Simulation summary

With r2SCAN, we obtain for an O atom (bonded to 3 In; 3.35 Å from the defect) at interstitial H (charge +1; as a hydroxyl; nearest metals In at 2.5 Å, Ga at 2.6 Å, Zn at 2.6 Å, In at 2.6 Å and In at 2.7 Å) in amorphous In-Ga-Zn-O (In:Ga:Zn = 3:1:1) (remark: such values missed their lab check; a learned potential made the glass) a quadrupole coupling C_Q of ¹⁷O of 4.39 MHz and a field-gradient asymmetry η of 0.76. With HSE06 on r2SCAN geometries, we obtain for an O atom (bonded to 3 Ga; 3.23 Å from the defect) (the higher in coupling of 2 such) at interstitial H (charge -1; as a hydroxyl; nearest metals Ga at 2.4 Å, Ga at 2.6 Å, Ga at 2.6 Å, Ga at 2.7 Å and Ga at 2.8 Å) in Ga$_2$O$_3$ (amorphous) (remark: such values missed their lab check; a learned potential made the glass; metals trap two of the electrons; includes a lasting rearrangement of the glass) a quadrupole coupling C_Q of ¹⁷O of 6.79 MHz. With r2SCAN, we obtain for an O atom (bonded to 2 In, 1 Ga and 1 Zn at 1.87 to 2.39 Å) in amorphous In-Ga-Zn-O (In:Ga:Zn = 2:1:3) (defect-free, quenched sample 3) (remark: such values missed their lab check; a learned potential made the glass) a quadrupole coupling C_Q of ¹⁷O of 2.84 MHz and a field-gradient asymmetry η of 0.59. Calculations on an O atom (bonded to 3 In and 1 Ga at 1.88 to 2.39 Å) in amorphous In-Ga-Zn-O (In:Ga:Zn = 1:2:1) (defect-free, quenched sample 8) with r2SCAN (remark: such values missed their lab check; a learned potential made the glass) yield a quadrupole coupling C_Q of ¹⁷O of -2.30 MHz and a field-gradient asymmetry η of 0.38. Calculations on an O atom (bonded to 3 In and 1 Ga; 3.79 Å from the defect) at two interstitial H from a split H2 (charge 0; as one H on metal and a hydroxyl; the metals nearest to either H are Zn at 1.6 Å, Zn at 1.9 Å, Ga at 2.3 Å, Zn at 2.5 Å and In at 2.7 Å) in amorphous In-Ga-Zn-O (In:Ga:Zn = 3:1:2) with LAK on r2SCAN geometries (remark: such values missed their lab check; a learned potential made the glass; includes a lasting rearrangement of the glass; the sign means little, as η is near 1) yield a quadrupole coupling C_Q of ¹⁷O of -2.95 MHz. With r2SCAN, we obtain for an O atom (bonded to 4 In at 2.05 to 2.32 Å) in a-In-Zn-O (cation ratio In:Zn = 5:1) (defect-free, quenched sample 4) (remark: such values missed their lab check; a learned potential made the glass) a quadrupole coupling C_Q of ¹⁷O of -2.84 MHz and a field-gradient asymmetry η of 0.69. With HSE06 on r2SCAN geometries, we obtain for an O atom (bonded to 1 In and 2 Ga; 3.22 Å from the defect) at interstitial H (charge -1; as H on metal; nearest metals Ga at 1.7 Å, Ga at 1.8 Å, Ga at 2.6 Å, Zn at 2.7 Å and In at 3.1 Å) in amorphous In-Ga-Zn-O (In:Ga:Zn = 1:4:1) (remark: such values missed their lab check; a learned potential made the glass; usually not the lowest form at this charge) a quadrupole coupling C_Q of ¹⁷O of 5.96 MHz. Calculations on an O atom (bonded to 1 In, 1 Ga and 2 Zn at 1.85 to 2.17 Å) in amorphous InGaZnO$_4$ cooled from the melt at 3 K/ps (defect-free, quenched sample 6) with r2SCAN (remark: such values missed their lab check; a learned potential made the glass) yield a quadrupole coupling C_Q of ¹⁷O of 4.47 MHz and a field-gradient asymmetry η of 0.38. Calculations on an O atom (bonded to 2 In and 2 Zn; 2.80 Å from the defect) at an O vacancy (charge 0; the missing O was bonded to 3 In and 1 Zn; nearest metals In at 1.6 Å, In at 2.1 Å, In at 2.4 Å, Zn at 2.7 Å and In at 3.7 Å) in a-In-Zn-O (cation ratio In:Zn = 2:1) with r2SCAN (remark: such values missed their lab check; a learned potential made the glass; it may ionize in a larger cell) yield a quadrupole coupling C_Q of ¹⁷O of 2.45 MHz and a field-gradient asymmetry η of 0.46. Calculations on an O atom (bonded to 2 Ga and 1 Zn; 3.58 Å from the defect) at interstitial H (charge +1; as a hydroxyl; nearest metals Ga at 2.4 Å, Ga at 2.6 Å, Zn at 2.6 Å, Ga at 2.6 Å and Zn at 3.2 Å) in amorphous Ga-Zn oxide (Ga:Zn = 2:1) with LAK on r2SCAN geometries (remark: such values missed their lab check; a learned potential made the glass) yield a quadrupole coupling C_Q of ¹⁷O of 4.76 MHz. Calculations on an O atom (bonded to 2 In and 3 Zn; 2.84 Å from the defect) at an O vacancy (charge +2; the missing O was bonded to 2 In and 2 Zn; nearest metals In at 2.4 Å, Zn at 2.5 Å, Zn at 2.7 Å, In at 2.8 Å and Zn at 2.9 Å) in a-In-Zn-O (cation ratio In:Zn = 1:2) with r2SCAN (remark: such values missed their lab check; a learned potential made the glass; includes a lasting rearrangement of the glass) yield a quadrupole coupling C_Q of ¹⁷O of 3.23 MHz and a field-gradient asymmetry η of 0.83. Calculations on an O atom (bonded to 4 Zn; 3.23 Å from the defect) at an O vacancy (charge 0; the missing O was bonded to 2 In and 2 Zn; nearest metals In at 1.7 Å, Zn at 1.7 Å, In at 2.4 Å, Zn at 2.7 Å and Zn at 3.1 Å) in amorphous In-Ga-Zn-O (In:Ga:Zn = 5:1:6) with HSE06 on r2SCAN geometries (remark: such values missed their lab check; a learned potential made the glass) yield a quadrupole coupling C_Q of ¹⁷O of 2.40 MHz. Calculations on an O atom (bonded to 2 In and 2 Zn; to 2 In and 1 Zn without the defect; 3.62 Å from the defect) at an O vacancy with one H 4.2 Å away (charge -1; as H on metal; the missing O was bonded to 1 In and 2 Ga; the metals nearest to the vacant site are Zn at 1.7 Å, In at 1.8 Å, In at 2.3 Å, In at 2.4 Å and Ga at 3.5 Å) in amorphous In-Ga-Zn oxide (In:Ga:Zn = 4:1:1) with HSE06 on r2SCAN geometries (remark: such values missed their lab check; a learned potential made the glass; metals trap two of the electrons, and in HSE06 such forms are almost never as stable as charge +1) yield a quadrupole coupling C_Q of ¹⁷O of 4.17 MHz. With LAK on r2SCAN geometries, we obtain for an O atom (bonded to 2 Ga and 1 Zn; 3.46 Å from the defect) at an O vacancy holding one H (charge +1; as H on metal; the missing O was bonded to 1 In, 2 Ga and 1 Zn; nearest metals Ga at 1.9 Å, In at 2.4 Å, Zn at 2.5 Å, Ga at 2.6 Å and Ga at 3.5 Å) in amorphous In-Ga-Zn-O (In:Ga:Zn = 3:2:1) (remark: such values missed their lab check; a learned potential made the glass) a quadrupole coupling C_Q of ¹⁷O of 3.89 MHz. With r2SCAN, we obtain for an O atom (bonded to 2 Ga and 2 Zn at 1.83 to 2.33 Å) in amorphous Ga-Zn oxide (Ga:Zn = 1:1) (defect-free, quenched sample 6) (remark: such values missed their lab check; a learned potential made the glass; the sign means little, as η is near 1) a quadrupole coupling C_Q of ¹⁷O of 2.95 MHz and a field-gradient asymmetry η of 1. Calculations on an O atom (bonded to 1 In and 2 Ga; 3.81 Å from the defect) at interstitial H (charge -1; as H on metal; nearest metals In at 1.8 Å, Ga at 2.3 Å, Ga at 2.5 Å, In at 3.0 Å and In at 3.1 Å) in amorphous In-Ga oxide (In:Ga = 1:2) with LAK on r2SCAN geometries (remark: such values missed their lab check; a learned potential made the glass; usually not the lowest form at this charge) yield a quadrupole coupling C_Q of ¹⁷O of -5.23 MHz.